Computed values

Calculations on a (100) thin film of La₃GeN (~10 Å thick, indexed on the ordered crystal's axes, outermost La replaced by Lu) with DFT-LDA yield a density of states within about 0.2 eV of the Fermi level of 0.654 states/eV per atom.